Task: estimate the GGA-PBEsol result for Hf2NbIr9 (P-3m1).
Answer: density of states within about 0.4 eV of the Fermi level 0.581 states/eV per atom, shear modulus (Hill average) 188.1 GPa, Young's modulus (Hill average) 471.8 GPa, highest zone-centre vibration of the computed cell 210.6 cm⁻¹, energy of mixing from NbIr3 and HfIr3 in the Pm-3m structure -12.48 meV/atom and Poisson's ratio (Hill average) 0.254

Q: What does HSE06 give for the Va_{La}^{×} defect in intermetallic La4Rh3 (I-43d) (supercell of 28 atoms)?
A: The density of states within about 0.4 eV of the Fermi level is 0.494 states/eV per atom.

Task: estimate the r²SCAN result for In substituting for Ga (next to 6 Ga, 6 Pd and 1 Pt) in PtPd3Ga4 (R3) (1 in 16).
Answer: density of states within about 0.4 eV of the Fermi level 0.254 states/eV per atom

Q: What does r2SCAN+SOC give for TiNb2As (P1)?
A: The density of states within about 0.4 eV of the Fermi level is 0.744 states/eV per atom.

Q: What does vdW-DF2 give for intermetallic Ti4Ta2CoNi (P4/mmm)?
A: The density of states within about 0.4 eV of the Fermi level is 1.031 states/eV per atom.

Task: estimate the HSE06 result for ZrCoSiGe (R3m).
Answer: density of states within about 0.4 eV of the Fermi level 0.405 states/eV per atom

Q: What does r2SCAN+SOC give for the Ir_{W} defect in hP12-tungsten diboride (1-in-16 replacement)?
A: The density of states within about 0.4 eV of the Fermi level is 0.263 states/eV per atom.

Task: estimate the rev-vdW-DF2 result for SnSbAs2 (R3m).
Answer: density of states within about 0.4 eV of the Fermi level 0.420 states/eV per atom

Q: What does HSE06 give for intermetallic RuPdGaAl (F-43m)?
A: The density of states within about 0.4 eV of the Fermi level is 0.278 states/eV per atom, the shear modulus (Hill average) is 83.23 GPa, the Young's modulus (Hill average) is 219.4 GPa, the elastic constant C11 is 280.7 GPa, the elastic constant C12 is 161.0 GPa and the elastic constant C44 is 103.8 GPa.

Task: estimate the GGA-PBEsol result for the N_{i}^{×} defect in intermetallic YbIr2 (Fd-3m) (supercell of 24 atoms).
Answer: density of states within about 0.4 eV of the Fermi level 0.751 states/eV per atom

Task: estimate the GGA-PBEsol result for intermetallic CaMg2Cu4 (I4/mcm).
Answer: density of states within about 0.4 eV of the Fermi level 0.419 states/eV per atom

Task: estimate the MS-B86bl result for the In_{Pd} defect in intermetallic Rh7Pd (Fm-3m) (1-in-4 replacement).
Answer: density of states within about 0.4 eV of the Fermi level 1.393 states/eV per atom

Q: What does GFN1-xTB (tight binding) give for the Si_{Ge}^{×} defect (site 3 of 7) in Ge7SiC4 (P3m1) (supercell of 36 atoms)?
A: The density of states within about 0.4 eV of the Fermi level is 0.170 states/eV per atom.

Task: estimate the r2SCAN+SOC result for the Pb_{In} defect (site 2 of 2) in intermetallic Pd12AuIn3 (P4/mmm) (1-in-6 replacement).
Answer: density of states within about 0.4 eV of the Fermi level 0.739 states/eV per atom

Q: What does HSE12s give for the Hf_{Zr} defect (next to 2 N and 2 O) in Zr8N3O2 (C2/m) (1-in-16 replacement)?
A: The density of states within about 0.4 eV of the Fermi level is 0.386 states/eV per atom.

Q: What does GGA-PBEsol give for MoRuCoSi3 (R3m)?
A: The density of states within about 0.4 eV of the Fermi level is 0.374 states/eV per atom.

Q: What does r²SCAN give for the Al_{Ge} defect (site 1 of 11) in tin germanide SnGe11 (Pm) (1-in-44 replacement)?
A: The density of states within about 0.4 eV of the Fermi level is 0.105 states/eV per atom.

Task: estimate the r²SCAN result for Co substituting for Mo in MoN (P3m1) (1 in 18).
Answer: density of states within about 0.4 eV of the Fermi level 0.490 states/eV per atom

Q: What does r²SCAN give for the Mg_{Ti} defect (site 1 of 2) in Ti2Ir2Co2GaAl (P-4m2) (1-in-8 replacement)?
A: The density of states within about 0.4 eV of the Fermi level is 0.309 states/eV per atom, the spin polarisation near the Fermi level is 65.32 %, the net spin moment of the cell is 6.086 μB and the largest spin moment on one atom is 1.226 μB.

Task: estimate the HSE06 result for fcc iridium (Fm-3m).
Answer: density of states within about 0.4 eV of the Fermi level 0.664 states/eV per atom

Task: estimate the r²SCAN result for the Sb_{Si} defect in Cr3Si-type trimolybdenum silicide (1-in-8 replacement).
Answer: density of states within about 0.4 eV of the Fermi level 0.475 states/eV per atom

Q: What does MS1 give for the Au_{Ni}^{×} defect in intermetallic Ni2AuGa (P4/mmm) (supercell of 32 atoms)?
A: The density of states within about 0.4 eV of the Fermi level is 0.439 states/eV per atom.

Task: estimate the HSE06 result for intermetallic Ta3Mo5 (I4mm).
Answer: density of states within about 0.4 eV of the Fermi level 0.431 states/eV per atom

Task: estimate the r²SCAN result for the Mg_{Ca} defect (13-fold site) in calcium indium oxide Ca4In2O (I41/amd) (1-in-16 replacement).
Answer: density of states within about 0.4 eV of the Fermi level 0.271 states/eV per atom

Task: estimate the rev-vdW-DF2 result for the Ni_{Ir} defect in intermetallic LaIrAl2 (R3m) (1-in-16 replacement).
Answer: density of states within about 0.4 eV of the Fermi level 0.692 states/eV per atom

Q: What does r²SCAN give for the O_{i}^{×} defect in intermetallic LaFe2 (Fd-3m) (supercell of 24 atoms)?
A: The density of states within about 0.4 eV of the Fermi level is 0.820 states/eV per atom, the spin polarisation near the Fermi level is -37.58 % and the largest spin moment on one atom is 2.422 μB.

Task: estimate the r²SCAN result for a neutral Rh vacancy in RuRhPt6 (P4/mmm) (32-atom cell).
Answer: density of states within about 0.4 eV of the Fermi level 1.432 states/eV per atom

Q: What does r²SCAN give for 1T-tantalum(IV) sulfide?
A: The density of states within about 0.4 eV of the Fermi level is 0.452 states/eV per atom.

Q: What does GGA-PBEsol give for the Ta_{Sr} defect in strontium copper oxide SrCu2O3 (Cmmm) (1-in-6 replacement)?
A: The density of states within about 0.4 eV of the Fermi level is 0.331 states/eV per atom.

Q: What does r²SCAN give for Cu substituting for Mg in Ca4MgAu (F-43m) (1 in 4)?
A: The density of states within about 0.4 eV of the Fermi level is 0.850 states/eV per atom.

Q: What does GGA-PBEsol give for the Cu_{Fe} defect in potassium iron arsenide KFeAs (P4/nmm) (1-in-8 replacement)?
A: The density of states within about 0.4 eV of the Fermi level is 0.747 states/eV per atom and the spin polarisation near the Fermi level is -1.30 %.

Q: What does vdW-DF-cx give for the Va_{Zn}^{×} defect (5-fold site) in intermetallic CaCu2Zn2 (I4/mmm) (supercell of 30 atoms)?
A: The density of states within about 0.4 eV of the Fermi level is 0.431 states/eV per atom.